Computed values

When the [1-210](20-25) symmetric tilt GB (tilt axis, then GB plane) in hcp Ru is calculated with DFT (r2SCAN), the nearest-neighbour Ru–Ru spacing (minimum) is 2.51 Å.